Compound; Symmetry; System; Method; VBM depth below vacuum [eV]
Ag₂SiSe₃(100); Cmc2₁; film thickness 18.0 Å; HLE16; 6.92
AuO; C2/c; (001) surface, 5.1 Å film; mBEEF; 6.44